DFT results

BaPr$_{2}$PdO$_{5}$ in P4/mbm, #127 by PBEsol, with HSE06's band energies -> acoustic phonon contribution to electron resistivity (to the nearest 5%) 0.00 %, electron transport relaxation time τ$_{e}$ 3 fs, electron mobility along the highest-mobility axis (full matrix elements) 2 cm² V⁻¹ s⁻¹, n-type Seebeck coefficient magnitude predicted by that model for 10¹⁸ carriers/cm³ 680 uV/K, m*$_{DOS}$ (electrons, HSE06 bands) 7.51 m0, in-plane (basal) mobility of electrons in a uniaxial crystal 2 cm² V⁻¹ s⁻¹
argutite (germanium dioxide) by PBEsol, with HSE06's band energies -> acoustic phonon contribution to electron resistivity (to the nearest 5%) 5 %, electron transport relaxation time τ$_{e}$ 65 fs, electron mobility along the highest-mobility axis (full matrix elements) 510 cm² V⁻¹ s⁻¹, n-type Seebeck coefficient magnitude predicted by that model for 10¹⁸ carriers/cm³ 270 uV/K, m*$_{DOS}$ (electrons, HSE06 bands) 0.27 m0, in-plane (basal) mobility of electrons in a uniaxial crystal 360 cm² V⁻¹ s⁻¹
chalcopyrite BeSnAs2 in I-42d by PBEsol, with HSE06's band energies -> acoustic phonon contribution to electron resistivity (to the nearest 5%) 0.00 %, electron transport relaxation time τ$_{e}$ 63 fs, electron mobility along the highest-mobility axis (full matrix elements) 460 cm² V⁻¹ s⁻¹, n-type Seebeck coefficient magnitude predicted by that model for 10¹⁸ carriers/cm³ 390 uV/K, m*$_{DOS}$ (electrons, HSE06 bands) 0.68 m0, in-plane (basal) mobility of electrons in a uniaxial crystal 460 cm² V⁻¹ s⁻¹
LiSrP in P6$_{3}$/mmc, #194 by PBEsol, with HSE06's band energies -> acoustic phonon contribution to electron resistivity (to the nearest 5%) 5 %, electron transport relaxation time τ$_{e}$ 13 fs, electron mobility along the highest-mobility axis (full matrix elements) 60 cm² V⁻¹ s⁻¹, n-type Seebeck coefficient magnitude predicted by that model for 10¹⁸ carriers/cm³ 490 uV/K, m*$_{DOS}$ (electrons, HSE06 bands) 1.33 m0, in-plane (basal) mobility of electrons in a uniaxial crystal 60 cm² V⁻¹ s⁻¹
KZnP in P6$_{3}$/mmc, #194 by PBEsol, with HSE06's band energies -> acoustic phonon contribution to electron resistivity (to the nearest 5%) 0.00 %, electron transport relaxation time τ$_{e}$ 51 fs, electron mobility along the highest-mobility axis (full matrix elements) 480 cm² V⁻¹ s⁻¹, n-type Seebeck coefficient magnitude predicted by that model for 10¹⁸ carriers/cm³ 270 uV/K, m*$_{DOS}$ (electrons, HSE06 bands) 0.20 m0, in-plane (basal) mobility of electrons in a uniaxial crystal 480 cm² V⁻¹ s⁻¹
BaHo$_{2}$PdO$_{5}$ in P4/mbm, #127 by PBEsol, with HSE06's band energies -> acoustic phonon contribution to electron resistivity (to the nearest 5%) 0.00 %, electron transport relaxation time τ$_{e}$ 2 fs, electron mobility along the highest-mobility axis (full matrix elements) 3 cm² V⁻¹ s⁻¹, n-type Seebeck coefficient magnitude predicted by that model for 10¹⁸ carriers/cm³ 680 uV/K, m*$_{DOS}$ (electrons, HSE06 bands) 7.75 m0, in-plane (basal) mobility of electrons in a uniaxial crystal 1 cm² V⁻¹ s⁻¹
TlErS$_{2}$ in R$\bar{3}$m, #166 by PBEsol, with HSE06's band energies -> acoustic phonon contribution to electron resistivity (to the nearest 5%) 15 %, electron transport relaxation time τ$_{e}$ 8 fs, electron mobility along the highest-mobility axis (full matrix elements) 20 cm² V⁻¹ s⁻¹, n-type Seebeck coefficient magnitude predicted by that model for 10¹⁸ carriers/cm³ 530 uV/K, m*$_{DOS}$ (electrons, HSE06 bands) 1.84 m0, in-plane (basal) mobility of electrons in a uniaxial crystal 16 cm² V⁻¹ s⁻¹
ErZnAsO in P4/nmm, #129 by PBEsol, with HSE06's band energies -> acoustic phonon contribution to electron resistivity (to the nearest 5%) 5 %, electron transport relaxation time τ$_{e}$ 25 fs, electron mobility along the highest-mobility axis (full matrix elements) 180 cm² V⁻¹ s⁻¹, n-type Seebeck coefficient magnitude predicted by that model for 10¹⁸ carriers/cm³ 330 uV/K, m*$_{DOS}$ (electrons, HSE06 bands) 0.35 m0, in-plane (basal) mobility of electrons in a uniaxial crystal 180 cm² V⁻¹ s⁻¹
CaZn2As2 in P-3m1 by PBEsol, with HSE06's band energies -> acoustic phonon contribution to electron resistivity (to the nearest 5%) 15 %, electron transport relaxation time τ$_{e}$ 29 fs, electron mobility along the highest-mobility axis (full matrix elements) 280 cm² V⁻¹ s⁻¹, n-type Seebeck coefficient magnitude predicted by that model for 10¹⁸ carriers/cm³ 440 uV/K, m*$_{DOS}$ (electrons, HSE06 bands) 0.68 m0, in-plane (basal) mobility of electrons in a uniaxial crystal 280 cm² V⁻¹ s⁻¹
SrZn2O3 in Immm by PBEsol, with HSE06's band energies -> acoustic phonon contribution to electron resistivity (to the nearest 5%) 0.00 %, electron transport relaxation time τ$_{e}$ 23 fs, electron mobility along the highest-mobility axis (full matrix elements) 130 cm² V⁻¹ s⁻¹, n-type Seebeck coefficient magnitude predicted by that model for 10¹⁸ carriers/cm³ 300 uV/K, m*$_{DOS}$ (electrons, HSE06 bands) 0.31 m0, hole transport lifetime τ$_{tr}$ 9 fs
chalcopyrite lithium indium diselenide in I$\bar{4}$2d, #122 by PBEsol, with HSE06's band energies -> acoustic phonon contribution to electron resistivity (to the nearest 5%) 0.00 %, electron transport relaxation time τ$_{e}$ 34 fs, electron mobility along the highest-mobility axis (full matrix elements) 240 cm² V⁻¹ s⁻¹, n-type Seebeck coefficient magnitude predicted by that model for 10¹⁸ carriers/cm³ 290 uV/K, m*$_{DOS}$ (electrons, HSE06 bands) 0.25 m0, in-plane (basal) mobility of electrons in a uniaxial crystal 240 cm² V⁻¹ s⁻¹
CsSmO2 in P63/mmc by PBEsol, with HSE06's band energies -> acoustic phonon contribution to electron resistivity (to the nearest 5%) 0.00 %, electron transport relaxation time τ$_{e}$ 12 fs, electron mobility along the highest-mobility axis (full matrix elements) 50 cm² V⁻¹ s⁻¹, n-type Seebeck coefficient magnitude predicted by that model for 10¹⁸ carriers/cm³ 460 uV/K, m*$_{DOS}$ (electrons, HSE06 bands) 1.16 m0, in-plane (basal) mobility of electrons in a uniaxial crystal 50 cm² V⁻¹ s⁻¹
CdBeS$_{2}$ in Pna2$_{1}$, #33 by PBEsol, with HSE06's band energies -> acoustic phonon contribution to electron resistivity (to the nearest 5%) 0.00 %, electron transport relaxation time τ$_{e}$ 36 fs, electron mobility along the highest-mobility axis (full matrix elements) 230 cm² V⁻¹ s⁻¹, n-type Seebeck coefficient magnitude predicted by that model for 10¹⁸ carriers/cm³ 300 uV/K, m*$_{DOS}$ (electrons, HSE06 bands) 0.29 m0, weighted electron mobility μ(m*$_{DOS}$/m$_{e}$)^(3/2) 33 cm² V⁻¹ s⁻¹
RuSbS in P2$_{1}$/c, #14 by PBEsol, with HSE06's band energies -> acoustic phonon contribution to electron resistivity (to the nearest 5%) 10 %, electron transport relaxation time τ$_{e}$ 21 fs, electron mobility along the highest-mobility axis (full matrix elements) 30 cm² V⁻¹ s⁻¹, n-type Seebeck coefficient magnitude predicted by that model for 10¹⁸ carriers/cm³ 530 uV/K, m*$_{DOS}$ (electrons, HSE06 bands) 2.07 m0, hole transport lifetime τ$_{tr}$ 59 fs
BaCdOTe in P6$_{3}$mc, #186 by PBEsol, with HSE06's band energies -> acoustic phonon contribution to electron resistivity (to the nearest 5%) 5 %, electron transport relaxation time τ$_{e}$ 25 fs, electron mobility along the highest-mobility axis (full matrix elements) 210 cm² V⁻¹ s⁻¹, n-type Seebeck coefficient magnitude predicted by that model for 10¹⁸ carriers/cm³ 280 uV/K, m*$_{DOS}$ (electrons, HSE06 bands) 0.23 m0, acoustic-phonon contribution to the hole resistivity, to the nearest 5% 5 %
Rb5ErO4 in Pmmn by PBEsol, with HSE06's band energies -> acoustic phonon contribution to electron resistivity (to the nearest 5%) 0.00 %, electron transport relaxation time τ$_{e}$ 9 fs, electron mobility along the highest-mobility axis (full matrix elements) 36 cm² V⁻¹ s⁻¹, n-type Seebeck coefficient magnitude predicted by that model for 10¹⁸ carriers/cm³ 360 uV/K, m*$_{DOS}$ (electrons, HSE06 bands) 0.45 m0, weighted electron mobility μ(m*$_{DOS}$/m$_{e}$)^(3/2) 10 cm² V⁻¹ s⁻¹
Al$_{4}$CON$_{2}$ in I$\bar{4}$2m, #121 by PBEsol, with HSE06's band energies -> acoustic phonon contribution to electron resistivity (to the nearest 5%) 15 %, electron transport relaxation time τ$_{e}$ 110 fs, n-type Seebeck coefficient magnitude predicted by that model for 10¹⁸ carriers/cm³ 320 uV/K, m*$_{DOS}$ (electrons, HSE06 bands) 0.40 m0, weighted electron mobility μ(m*$_{DOS}$/m$_{e}$)^(3/2) 120 cm² V⁻¹ s⁻¹
ErAl$_{3}$(BO$_{3}$)$_{4}$ (erbium aluminum borate) in R32, #155 by PBEsol, with HSE06's band energies -> acoustic phonon contribution to electron resistivity (to the nearest 5%) 10 %, electron transport relaxation time τ$_{e}$ 5 fs, electron mobility along the highest-mobility axis (full matrix elements) 6 cm² V⁻¹ s⁻¹, n-type Seebeck coefficient magnitude predicted by that model for 10¹⁸ carriers/cm³ 620 uV/K, m*$_{DOS}$ (electrons, HSE06 bands) 3.99 m0, acoustic-phonon contribution to the hole resistivity, to the nearest 5% 5 %
ordered CdTe$_{0.5}$S$_{0.5}$ in I$\bar{4}$2d, #122 by PBEsol, with HSE06's band energies -> acoustic phonon contribution to electron resistivity (to the nearest 5%) 0.00 %, electron transport relaxation time τ$_{e}$ 61 fs, electron mobility along the highest-mobility axis (full matrix elements) 800 cm² V⁻¹ s⁻¹, n-type Seebeck coefficient magnitude predicted by that model for 10¹⁸ carriers/cm³ 210 uV/K, m*$_{DOS}$ (electrons, HSE06 bands) 0.13 m0, in-plane (basal) mobility of electrons in a uniaxial crystal 770 cm² V⁻¹ s⁻¹
AgHgCdAlS$_{4}$ in I$\bar{4}$, #82, carriers: electrons by PBEsol, with HSE06's band energies -> acoustic phonon contribution to electron resistivity (to the nearest 5%) 5 %, m*$_{DOS}$ (electrons, HSE06 bands) 0.20 m0
Sc2O2S in P63/mmc by PBEsol, with HSE06's band energies -> acoustic phonon contribution to electron resistivity (to the nearest 5%) 0.00 %, electron transport relaxation time τ$_{e}$ 32 fs, electron mobility along the highest-mobility axis (full matrix elements) 83 cm² V⁻¹ s⁻¹, n-type Seebeck coefficient magnitude predicted by that model for 10¹⁸ carriers/cm³ 460 uV/K, m*$_{DOS}$ (electrons, HSE06 bands) 1.21 m0, acoustic-phonon contribution to the hole resistivity, to the nearest 5% 5 %
HgAs$_{2}$O$_{6}$ in P$\bar{3}$1m, #162 by PBEsol, with HSE06's band energies -> acoustic phonon contribution to electron resistivity (to the nearest 5%) 0.00 %, electron transport relaxation time τ$_{e}$ 27 fs, electron mobility along the highest-mobility axis (full matrix elements) 210 cm² V⁻¹ s⁻¹, n-type Seebeck coefficient magnitude predicted by that model for 10¹⁸ carriers/cm³ 280 uV/K, m*$_{DOS}$ (electrons, HSE06 bands) 0.24 m0, in-plane (basal) mobility of electrons in a uniaxial crystal 210 cm² V⁻¹ s⁻¹
defect chalcopyrite mercury thiogallate by PBEsol, with HSE06's band energies -> acoustic phonon contribution to electron resistivity (to the nearest 5%) 5 %, electron transport relaxation time τ$_{e}$ 33 fs, electron mobility along the highest-mobility axis (full matrix elements) 270 cm² V⁻¹ s⁻¹, n-type Seebeck coefficient magnitude predicted by that model for 10¹⁸ carriers/cm³ 270 uV/K, m*$_{DOS}$ (electrons, HSE06 bands) 0.22 m0, in-plane (basal) mobility of electrons in a uniaxial crystal 270 cm² V⁻¹ s⁻¹
YAgTe$_{2}$ in P$\bar{4}$2$_{1}$m, #113 by PBEsol, with HSE06's band energies -> acoustic phonon contribution to electron resistivity (to the nearest 5%) 0.00 %, electron transport relaxation time τ$_{e}$ 21 fs, electron mobility along the highest-mobility axis (full matrix elements) 120 cm² V⁻¹ s⁻¹, n-type Seebeck coefficient magnitude predicted by that model for 10¹⁸ carriers/cm³ 420 uV/K, m*$_{DOS}$ (electrons, HSE06 bands) 0.73 m0, acoustic-phonon contribution to the hole resistivity, to the nearest 5% 5 %